{"compound": "amorphous InGaZnO4 cooled from the melt at 270 K/ps", "system": "O atom (bonded to 2 In, 1 Ga and 1 Zn; 3.64 Å from the defect) (the higher in coupling of 2 such) at interstitial H (charge -1; as a hydroxyl; nearest metals Zn at 2.5 Å, Ga at 2.8 Å, In at 2.9 Å, Zn at 3.0 Å and Ga at 3.1 Å)", "method": "LAK on r²SCAN geometries", "remark": "such values missed their lab check; a learned potential made the glass; metals trap two of the electrons, and in HSE06 such forms are almost never as stable as charge +1; includes a lasting rearrangement of the glass", "quadrupole coupling C_Q of ¹⁷O [MHz]": 4.14}